DFT results

crystal; case; method; remark; energy change on moving that oxygen atom into the electrode [eV]
zero-bias MIM junction of FE Hf0.5Zr0.5O2(001) (Pca2_1) with Zr(0001) on both sides; 8 cation planes thick, ordered alloy, hcp Zr strained to fit the film, abrupt single-domain model, polarization counted from cubic fluorite, polarized from bottom to top, with one O moved from the film's outermost layer into the electrode at the top interface, one per 79 Å², neutral cell; PBEsol on r2SCAN+rVV10 geometries; "the same calculation in r2SCAN+rVV10 missed its lab check; the electrode is strained by up to 6.6%; an electrode reconstructed"; -0.43
shorted FeCAP made of (001)-oriented Pca21 Hf0.5Zr0.5O2 and (111)-oriented, vanadium-terminated VN electrodes; 8 cation planes thick, ordered alloy, rock-salt VN strained to fit the film, abrupt single-domain model, polarization counted from cubic fluorite, polarized from bottom to top, with one O moved from the film's outermost layer into the electrode at the bottom interface, one per 79 Å², neutral cell; r2SCAN+rVV10; "this method missed its lab check; an electrode reconstructed; the defect may be spread over several sites"; 0.81
shorted FeCAP made of (001)-oriented Pca21 Hf0.5Zr0.5O2 and (100)-oriented, oxygen-terminated RuO2 electrodes; 8 cation planes thick, ordered alloy, rutile RuO2 strained to fit the film, abrupt single-domain model, polarization counted from cubic fluorite, polarized from bottom to top, with one O moved from the film's outermost layer into the electrode at the top interface, one per 79 Å², neutral cell; PBEsol with a finer k-mesh on r2SCAN+rVV10 geometries; "the same calculation in r2SCAN+rVV10 missed its lab check; the film became distorted at an interface"; 4.62